Calculated properties

isolated Au adatom at a close-packed step edge of W(110)
functional: RPBE
remark: the same calculation in r2SCAN+rVV10 missed its lab check on barriers; the search for paths was incomplete; a saddle lies slightly off the traced path
migration barrier on the upper terrace, by hopping: 0.188 eV
ledge diffusion barrier, hopping at the foot of the step: 0.200 eV
E_hop for descent over the step (from the upper edge): 0.179 eV
saddle-point energy for hopping down the step relative to the terrace-diffusion saddle point: -0.054 eV

isolated In adatom at a close-packed step edge of Rh(100)
functional: GGA-PBEsol
remark: the same calculation in r2SCAN+rVV10 missed its lab check on barriers
migration barrier on the upper terrace, by hopping: 0.562 eV
ledge diffusion barrier, hopping at the foot of the step: 0.398 eV
E_hop for descent over the step (from the upper edge): 0.804 eV
saddle-point energy for hopping down the step relative to the terrace-diffusion saddle point: 0.315 eV

a single Mn adatom at a close-packed step of Ni(100)
functional: r²SCAN+rVV10
remark: this method missed its lab check on barriers
migration barrier on the upper terrace, by hopping: 0.495 eV
ledge diffusion barrier, hopping at the foot of the step: 0.365 eV
E_hop for descent over the step (from the upper edge): 1.004 eV
saddle-point energy for hopping down the step relative to the terrace-diffusion saddle point: 0.726 eV
E_ex for descent of the step (from the upper edge): 0.938 eV
Ehrlich-Schwoebel (ES) barrier, exchange mechanism, as descent saddle minus terrace saddle: 0.660 eV

isolated Zn adatom at a close-packed step edge of Nb(110)
functional: GGA-PBEsol
remark: the same calculation in r2SCAN+rVV10 missed its lab check on barriers
migration barrier on the upper terrace, by hopping: 0.150 eV
ledge diffusion barrier, hopping at the foot of the step: 0.263 eV
E_hop for descent over the step (from the upper edge): 0.434 eV
saddle-point energy for hopping down the step relative to the terrace-diffusion saddle point: 0.320 eV
E_ex for descent of the step (from the upper edge): 0.765 eV
Ehrlich-Schwoebel (ES) barrier, exchange mechanism, as descent saddle minus terrace saddle: 0.652 eV

a single Ti adatom at a B step (with a triangular microfacet) of Ir(111)
functional: GGA-PBEsol
remark: the same calculation in r2SCAN+rVV10 missed its lab check on barriers
migration barrier on the upper terrace, by hopping: 0.379 eV
ledge diffusion barrier, hopping at the foot of the step: 0.356 eV
E_hop for descent over the step (from the upper edge): 0.641 eV
saddle-point energy for hopping down the step relative to the terrace-diffusion saddle point: 0.370 eV
E_ex for descent of the step (from the upper edge): 0.790 eV
Ehrlich-Schwoebel (ES) barrier, exchange mechanism, as descent saddle minus terrace saddle: 0.520 eV

Pt monomer at an A step (square microfacet) on Zr(0001)
functional: r²SCAN+rVV10
remark: this method missed its lab check on barriers; the slab's magnetism may be an artefact
migration barrier on the upper terrace, by hopping: 0.368 eV
ledge diffusion barrier, hopping at the foot of the step: 0.609 eV
E_hop for descent over the step (from the upper edge): 1.320 eV
saddle-point energy for hopping down the step relative to the terrace-diffusion saddle point: 1.008 eV
E_ex for descent of the step (from the upper edge): 0.332 eV
Ehrlich-Schwoebel (ES) barrier, exchange mechanism, as descent saddle minus terrace saddle: 0.019 eV

isolated Pd adatom at a close-packed step edge of Al(100)
functional: r²SCAN+rVV10
remark: this method missed its lab check on barriers
migration barrier on the upper terrace, by hopping: 1.156 eV
ledge diffusion barrier, hopping at the foot of the step: 0.639 eV
E_hop for descent over the step (from the upper edge): 1.375 eV
saddle-point energy for hopping down the step relative to the terrace-diffusion saddle point: 0.246 eV
E_ex for descent of the step (from the upper edge): 0.383 eV
Ehrlich-Schwoebel (ES) barrier, exchange mechanism, as descent saddle minus terrace saddle: -0.746 eV

one Zn adatom at the triangular-microfaceted B step of the Pd(111) surface
functional: r²SCAN+rVV10
remark: this method missed its lab check on barriers; the slab's magnetism may be an artefact
migration barrier on the upper terrace, by hopping: 0.135 eV
ledge diffusion barrier, hopping at the foot of the step: 0.314 eV
E_hop for descent over the step (from the upper edge): 0.446 eV
saddle-point energy for hopping down the step relative to the terrace-diffusion saddle point: 0.349 eV
E_ex for descent of the step (from the upper edge): 0.265 eV
Ehrlich-Schwoebel (ES) barrier, exchange mechanism, as descent saddle minus terrace saddle: 0.168 eV

isolated Ti adatom at a close-packed step edge of Ag(100)
functional: GGA-PBEsol
remark: the same calculation in r2SCAN+rVV10 missed its lab check on barriers; the adatom is metastable, as it's lower once it enters or rearranges the surface
migration barrier on the upper terrace, by hopping: 0.669 eV
ledge diffusion barrier, hopping at the foot of the step: 0.398 eV
E_hop for descent over the step (from the upper edge): 1.085 eV
saddle-point energy for hopping down the step relative to the terrace-diffusion saddle point: 0.531 eV
E_ex for descent of the step (from the upper edge): 0.290 eV
Ehrlich-Schwoebel (ES) barrier, exchange mechanism, as descent saddle minus terrace saddle: -0.264 eV